DFT results

Q: What does GGA-PBE give for NaSmTe2 (Fd-3m) (remark: 4f levels left out)?
A: The calculated E_gap is 1.1 eV.

Q: What does HSE give for cubic BiNa2Pt (#216)?
A: The calculated E_gap is 0.0 eV.